DFT (r2SCAN) gives hexagonal La3AgIn3Ge2 (space group P-62m) an ωp of 2.56 eV, an rms electron group velocity at EF of 3.35 ×10⁵ m/s, a figure of merit ρ0λ of 27.6 ×10⁻¹⁶ Ω m², a ħω_p,min of 2.38 eV, a maximum Drude plasma frequency of 2.65 eV and a ρ0λ along the best axis of 26.3 ×10⁻¹⁶ Ω m².

DFT (r2SCAN) predicts that Li2MnHf2Se6 (space group C2/m) has a Curie–Weiss θ of -26 K.

r²SCAN+rVV10 gives monoclinic Na3Tm2SbTe6 (space group C2/m) an electron DOS effective mass of 2.6 m_0, a NC (300 K) of 1e+20 cm⁻³, an energy difference between the first and second conduction bands of 0.01 eV, a hole effective mass of 0.90 m_0, an effective hole mass for density of states calculations of 3.1 m_0 and a NV (300 K) of 1.3e+20 cm⁻³.

r²SCAN shifted to the HSE06 gap + SOC predicts that monoclinic ordered GaTeI0.5Br0.5 (space group Cm) has a refractive index n (λ → ∞) of 2.40, a high-frequency dielectric constant of 5.74, a 589 nm refractive index of 2.62, a double refraction at long wavelengths of 0.158, a refractive-index anisotropy at 589 nm of 0.278 and an E_onset (direct absorption, α = 1/μm) of 2.11 eV.

DFT (r2SCAN) predicts that monoclinic K2Y(CO3)(PO4) (space group P21/m) has an avg. Bader vol. (K) of 19.8 Å3, an avg. Bader vol. (Y) of 13.2 Å3, an avg. Bader vol. (C) of 3.5 Å3, an avg. Bader vol. (P) of 2.9 Å3 and an avg. Bader vol. (O) of 17.5 Å3.

DFT (r2SCAN) gives Rh2Zn6Ga (space group C2/m) a mean imaginary part of the interband dielectric function from 800 to 2500 nm of 31.

r²SCAN+U gives trigonal Sr3Fe2MoO9 (space group P-3m1) a formation energy of -2.5 eV per atom.

DFT (r2SCAN) gives CsCuO2 (space group Cmcm) a Cu quadrupolar coupling magnitude of 53.8 MHz, a highest zero-field quadrupole resonance frequency of the Cu nuclei of 27.1 MHz, an oxygen electric field gradient (Vzz) of -10.9 ×10²¹ V/m², a quadrupole asymmetry parameter for oxygen of 0.11, an O quadrupolar coupling magnitude of 6.78 MHz and a highest zero-field quadrupole resonance frequency of the O nuclei of 2.03 MHz.

DFT (r2SCAN) predicts that tetragonal FePd15Bi4 (space group P4/mmm) has a 6p orbital population per Bi atom (occupied states) of 3.0 and a Bi 6p-band center vs. EF (occupied states) of -4.73 eV.

DFT (r2SCAN) gives orthorhombic Ca3AlP3 (space group Pnma) a me* along b of 0.19 m_0, an a-axis electron effective mass of 0.74 m_0 and an electron effective mass along c of 1.1 m_0.

DFT (r2SCAN) gives rhombohedral Nb3CrFe8 (space group R3m) a calculated band gap of 0.0 eV.

hybrid DFT (HSE06) predicts that monoclinic Cs3Rb2KF6 (space group C2/m) has a calculated band gap of 7.5 eV.

DFT (r2SCAN) gives orthorhombic BaCe2MnN4 (space group Cmcm) a ΔE to next VB (same spin) of 0.00 eV.

DFT (r2SCAN) predicts that monoclinic NaZn(BH4)3 (space group P21/c) has a hole effective mass along a direction 10° from [10−1] of 2.5 m_0, a hole effective mass along the b axis of 6.4 m_0 and a hole effective mass along a direction 21° from [101] of 11 m_0.

r²SCAN+U predicts that orthorhombic RbSr2PuO5 (space group Immm) has a volume per atom of 18 Å^3/atom.

r²SCAN+rVV10 gives monoclinic NaPb2SbBr8 (space group P2/m) an electron effective mass at 10° from [10−1] of 0.56 m_0, an electron effective mass at 13° from [101] of 1.1 m_0 and a me* along b of 6.5 m_0.

r²SCAN+rVV10 gives trigonal Ga2HfBr6 (space group P-31m) an electron effective mass in the ab plane of 5.6 m_0 and an electron effective mass along c of 4.1 m_0.

r²SCAN+rVV10 predicts that monoclinic Na2MnThSe4 (space group P2/m) has a formation energy of -1.5 eV per atom.

r²SCAN+rVV10 gives Sb10Se3 (space group R-3m) a modulus of elasticity in shear of 25.0 GPa, a Young's modulus (Y) of 61.6 GPa, a Poisson ratio (ν) of 0.23, a mass density of 6.31 g cm⁻³, a bulk modulus (K) of 33.8 GPa and an A^U of 2.8.

DFT (r2SCAN) predicts that CaMgPtIn (space group Amm2) has an abs. cross section per particle volume (small sphere in water, 400–700 nm) of 20 μm²/μm³ and an abs. cross section per particle volume (small sphere in water, 700–1350 nm) of 6.0 μm²/μm³.

DFT (r2SCAN) gives the 119Sn Mössbauer spectrum of monoclinic LaAg3Sn2 (space group C2/m) a mean isomer shift δ with respect to CaSnO3 or SnO2 of 1.94 mm/s.

r²SCAN + SOC predicts that tetragonal Ag2ZnGeTe4 (space group I-4) has a magnitude of the valence-band spin splitting of 9 meV, a spin-splitting parameter α of the valence band of 0.42 eV Å, a conduction-band spin splitting Δc of 0.00 meV and a conduction-band spin-splitting constant α of 0.13 eV Å.

DFT (r2SCAN) predicts that tetragonal LaAgGa2Al4 (space group P4/mmm) has a volume per atom of 20 Å^3/atom.

r²SCAN+rVV10 predicts that monoclinic Cd(O2)Cl2 (space group C2/m) has a formation energy of -0.9 eV per atom.

DFT (r2SCAN) gives hexagonal AcCuSn (space group P63/mmc) a formation energy of -0.6 eV per atom.

DFT (r2SCAN) predicts that Cs2K4Be2O5 (space group C2/m) has a volume per atom of 18 Å^3/atom.

r²SCAN+U+rVV10 predicts that monoclinic C4H6K2MoO11 (space group P21) has a 2p orbital population per C atom (occupied states) of 2.2, an occupied C 2p band centre relative to the VBM of -5.70 eV, a 2p orbital population per O atom (occupied states) of 4.6 and an occupied O 2p band centre relative to the VBM of -3.65 eV.

DFT (r2SCAN) gives tetragonal Hf2Ga (space group I4/mcm) a Hf 5d PDOS at EF (states/eV/Hf atom) of 0.97, a Ga 4s PDOS at EF (states/eV/Ga atom) of 0.017 and a Ga 4p PDOS at EF (states/eV/Ga atom) of 0.33.

r²SCAN+rVV10 shifted to the HSE06 gap gives monoclinic Bi2PdF8 (space group C2/m) a refractive index n (λ → ∞) of 1.84, a high-frequency dielectric constant of 3.37, a 589 nm refractive index of 1.87, a double refraction at long wavelengths of 0.140, a refractive-index anisotropy at 589 nm of 0.163 and an Abbe number of 31.

DFT (r2SCAN) predicts that tetragonal Hf4NbC4 (space group I4/m) has a wavelength at the reflectance minimum of 700 nm and a reflectance at the dip of 45 %.

r²SCAN+rVV10 predicts that triclinic Yb2Te5O13 (space group P-1) has a NV (300 K) of 2.7e+20 cm⁻³ and a ΔE to next VB (same spin) of 0.06 eV.

DFT (r2SCAN) gives monoclinic Ti8C3N4 (space group C2/m) a calculated band gap of 0.0 eV.